Calculated properties

According to r²SCAN+rVV10, the reaction BCl3 → BCl2* + Cl* (dissociative adsorption) on adsorbate-free α-quartz SiO2(0001) slab capped by siloxane linkages (1.44 nm² supercell) (remark: may be largely strain) has a final-state B–O bond length (new bond) of 1.35 Å and a final-state Cl–Si bond length (new bond) of 2.04 Å.